Computed values

We ran r²SCAN on FeRuIr4 [Cmc2_1] and found that its orbital-resolved DOS at EF for Fe 3d (eV⁻¹ per Fe atom) is 0.55, its orbital-resolved DOS at EF for Ru 4d (eV⁻¹ per Ru atom) is 0.91 and its orbital-resolved DOS at EF for Ir 5d (eV⁻¹ per Ir atom) is 0.83.